DFT results

Ti6Ta2Mo (space group P-3), (0001) surface, 8.4 Å film; EAM (force field) (remark: doubtful); surface energy: 1.88 J m⁻²
(001)-oriented MoAl surface (space group No. 227), 4.6-Å-thick slab; DFT-PBEsol; surface energy: 2.58 J m⁻²
(100)-oriented Cu7Al3 surface (space group No. 12), 12.8-Å-thick slab; DFT-r2SCAN; surface energy: 1.75 J m⁻²
CaMg2Cu4 (space group I4/mcm), (100) surface, 7.7 Å film; SevenNet-0 (machine-learned potential); surface energy: 0.80 J m⁻²
VSn2 (space group P6422), (0001) surface, 9.7 Å film; DFT-PBEsol (remark: doubtful); surface energy: 1.03 J m⁻²
(100)-oriented distorted perovskite strontium hafnium sulfide surface, 14.1-Å-thick slab; PET-OMat-S+D3(BJ) (machine-learned potential); surface energy: 0.81 J m⁻²
(100)-oriented ZrPd2Au surface (space group No. 139), 8.1-Å-thick slab; DFT-r2SCAN; surface energy: 1.93 J m⁻²
ScNiAl (space group P-62m), (10-10) surface, 5.9 Å film; DFT-HSE06 (remark: doubtful: it includes the strain energy of another functional's geometry); surface energy: 1.84 J m⁻²
(100)-oriented Ag3BrI2 surface (space group No. 44), 11.3-Å-thick slab; PET-OMAD-S (machine-learned potential); surface energy: 0.08 J m⁻²
KPbF2Br (space group Cmcm), (100) surface, 8.9 Å film; DFT-HSE06; surface energy: 0.28 J m⁻²
Mg2In7 (space group P-31m), (0001) surface, 14.4 Å film; HSEsol (remark: doubtful: it includes the strain energy of another functional's geometry); surface energy: 0.57 J m⁻²
(110)-oriented MoIr3Al2 surface (space group No. 123), 8.1-Å-thick slab; vdW-DF3-opt1 (remark: doubtful: it includes the strain energy of another functional's geometry); surface energy: 2.74 J m⁻²
(11-20)-oriented AuSn2Sb surface (space group No. 160), 4.1-Å-thick slab; DFT-r2SCAN; surface energy: 0.38 J m⁻²
(11-20)-oriented Ag2Cu5 surface (space group No. 166), 4.0-Å-thick slab; DFT (LDA) (remark: doubtful: it includes the strain energy of another functional's geometry); surface energy: 1.64 J m⁻²
NiGeO3 (space group R-3), (0001) surface, 13.6 Å film; rigid-ion Morse (force field); surface energy: 1.24 J m⁻²
(010)-oriented SrY2Ni4Ga2 surface (space group No. 12), 4.1-Å-thick slab; DFT-HSE06 (remark: doubtful: it includes the strain energy of another functional's geometry); surface energy: 1.26 J m⁻²
Ni2In3 (space group P-3m1), (11-20) surface, 8.7 Å film; r2SCAN+rVV10 (remark: doubtful: it includes the strain energy of another functional's geometry); surface energy: 1.31 J m⁻²
(10-10)-oriented NaRhS2 surface (space group No. 164), 9.3-Å-thick slab; DFT-PBEsol; surface energy: 0.85 J m⁻²
(001)-oriented Ti2Fe3Pt4 surface (space group No. 12), 7.7-Å-thick slab; DFT-PBEsol; surface energy: 2.61 J m⁻²
(010)-oriented Ba4TeI4 surface (space group No. 12), 7.3-Å-thick slab; DFT-r2SCAN; surface energy: 0.35 J m⁻²
(110)-oriented Co3CuAl4 surface (space group No. 10), 9.2-Å-thick slab; r2SCAN+rVV10; surface energy: 2.23 J m⁻²
Sr2AgAl (space group P21/m), (010) surface, 7.0 Å film; r2SCAN+SOC; surface energy: 0.65 J m⁻²
(10-10)-oriented Mg3Y3CuSi2 surface (space group No. 189), 12.4-Å-thick slab; PET-OMAD-S (machine-learned potential); surface energy: 1.30 J m⁻²
(010)-oriented Ag3Al5 surface (space group No. 8), 7.3-Å-thick slab; DFT (LDA) (remark: doubtful: it includes the strain energy of another functional's geometry); surface energy: 1.18 J m⁻²
(100)-oriented Zr2TaSi2 surface (space group No. 127), 13.7-Å-thick slab; DFT-PBEsol; surface energy: 2.81 J m⁻²
(100)-oriented ordered In0.6Al0.4P surface (space group No. 5), 13.5-Å-thick slab; DFT-PBEsol; surface energy: 1.41 J m⁻²
PtPd3Ag2 (space group P21/m), (100) surface, 7.9 Å film; DFT-HSE06 (remark: doubtful: it includes the strain energy of another functional's geometry); surface energy: 1.41 J m⁻²
(101)-oriented Ti4Rh5Al surface (space group No. 123), 5.7-Å-thick slab; DFT-r2SCAN; surface energy: 2.38 J m⁻²
(0001)-oriented Mg3Hf3Zr surface (space group No. 176), 9.9-Å-thick slab; N12 (remark: doubtful: it includes the strain energy of another functional's geometry); surface energy: 1.47 J m⁻²
NiAu2In (space group I4/mmm), (100) surface, 8.1 Å film; DFT-r2SCAN; surface energy: 1.04 J m⁻²
Pb2CdSeTe2 (space group Imm2), (010) surface, 9.3 Å film; MS-PBEl (remark: doubtful: it includes the strain energy of another functional's geometry); surface energy: 0.15 J m⁻²
(100)-oriented Ir8Cu surface (space group No. 139), 8.1-Å-thick slab; r2SCAN+SOC (remark: doubtful: it includes the strain energy of another functional's geometry); surface energy: 3.01 J m⁻²